formula & system & method & remark & result \\
\hline
amorphous In-Zn oxide (In:Zn = 1:2) & O atom (neighbours Zn at 1.90 Å (which has 4 O), Zn at 2.01 Å (5 O), In at 2.10 Å (5 O)), defect-free, quenched sample 1, 1 eV broadening, energy scale calibrated to ZnO's measured peak & LAK with a full core hole on r²SCAN geometries & such values missed their lab check; a learned potential made the glass & O K-edge onset energy (σ = 0.25 Mb) 531.29 eV; centroid energy of the O K-edge absorption spectrum between 528 and 548 eV 538.72 eV; O K-edge XANES peak energy (peak 1 of 4) 533.1 eV; position of the 2nd of 4 oxygen K-edge absorption peaks 537.7 eV; E$_{peak}$ (O K-edge absorption, peak 3 of 4) 540.1 eV; O K-edge XAS peak position (4th of 4 peaks) 544.2 eV \\
amorphous In-Ga-Zn-O (In:Ga:Zn = 1:4:1) & O atom (neighbours Ga at 1.87 Å (which has 4 O), Zn at 1.89 Å (4 O), Ga at 1.90 Å (5 O)), melt-quench model no. 5, without defects, 1 eV smearing, energy calibration from the experimental ZnO peak position & r²SCAN with half a core hole & such values missed their lab check; a learned potential made the glass & O K-edge onset energy (σ = 0.25 Mb) 532.72 eV; centroid energy of the O K-edge absorption spectrum between 528 and 548 eV 539.22 eV; O K-edge XAS peak position (only peak) 534.8 eV \\